CaZrC₄ in P1̄, #2 was studied in PBE, where its formation energy per atom equals -0.05 eV atom⁻¹.
Co₃PtGeSi₃ in Pm, #6 was studied in r2SCAN (remark: doubtful: it includes the strain energy of another functional's geometry), where its formation energy per atom equals -0.42 eV atom⁻¹.
Within PBEsol, MnAu2 in I4/mmm is found to have a formation energy per atom of -0.08 eV atom⁻¹.
Within MS2, SnSiO₄ in Cmmm, #65 (remark: doubtful: it includes the strain energy of another functional's geometry) is found to have a formation energy per atom of -2.07 eV atom⁻¹.
Within PBEsol, Ag₂GaBSi₂ in P6̄m2, #187 is found to have a formation energy per atom of 0.57 eV atom⁻¹.
CsCuCl3 in P63/mmc was studied in MACE-MPA-0 (machine-learned potential), where its formation energy per atom equals -1.22 eV atom⁻¹.
Within optB88-vdW, Zr3Ti4N7 in C2/m (remark: doubtful: it includes the strain energy of another functional's geometry) is found to have a formation energy per atom of -1.91 eV atom⁻¹.
SrCd₂CO in P3m1, #156 was studied in PBE (remark: doubtful: it includes the strain energy of another functional's geometry), where its formation energy per atom equals -0.24 eV atom⁻¹.
Cu₆AlSn in Pmm2, #25 was studied in PBEsol, where its formation energy per atom equals -0.10 eV atom⁻¹.
AgPdSi₂ in Cmcm, #63 was studied in r2SCAN (remark: doubtful: it includes the strain energy of another functional's geometry), where its formation energy per atom equals -0.01 eV atom⁻¹.
Within LDA, BaCaRuO4 in I4mm (remark: doubtful: it includes the strain energy of another functional's geometry) is found to have a formation energy per atom of -2.37 eV atom⁻¹.
Within r2SCAN, TaWMo₂N₂ in P2₁/m, #11 (remark: doubtful: it includes the strain energy of another functional's geometry) is found to have a formation energy per atom of -0.53 eV atom⁻¹.